compound & space group & case & functional & remark & result \\
\hline
TlCuTe & P21/m & - & r²SCAN+rVV10 & - & calculated density 8.55 g/cm^3; cohesive energy (E_coh) 3.15 eV atom⁻¹ \\
Ba₆CeO₈ (barium cerium oxide) & Fm3̄m & - & HSE06 & - & theoretical direct band gap 4.19 eV; theoretical SOC-corrected band gap 4.04 eV \\
CsCl-type RhFe (210) & - & - & r2SCAN & - & specific surface energy 2.37 J m-2 \\
FeCoSi & Pnma & - & r2SCAN & - & maximum local magnetic moment 2.61 μB; magnetic polarization J 1.21 T; modulus of the electron spin polarization P(EF) 46 %; lowest energy among non-FM spin configurations, referenced to FM 41 meV per magnetic atom \\
ZrAl3-type InPd₃ & I4/mmm & - & r2SCAN & - & cell volume per atom 16.0 Å³ per atom \\
La₂Te₂S & Pnma & - & r²SCAN+rVV10 & - & ΔEf -2.01 eV atom⁻¹ \\
Sc₅Ge₃ (scandium germanide) & P6₃/mcm & - & r2SCAN & - & cell volume per atom 20.1 Å³ per atom \\
Cu2HgSnTe3Se & Cm & - & r2SCAN & - & bulk modulus B 51 GPa \\
LuY₇Ta₂₄N₄₈ (lutetium yttrium tantalum nitride) & Cm & - & r²SCANh & - & ΔEf -1.39 eV atom⁻¹ \\
BiAlTeO6 & P-31c & (0001) surface & r²SCAN+rVV10 & may be polar & specific surface energy 2.55 J m-2 \\
ZnV₃O₈ (zinc vanadium oxide) & Iba2 & - & r²SCAN+U & - & calculated density 3.89 g/cm^3; energy above the convex hull of competing phases -1 meV per atom \\
Hf5NiSn3 & P63/mcm & (10-10) surface, no spin & PBEsol & - & WF 4.33 eV \\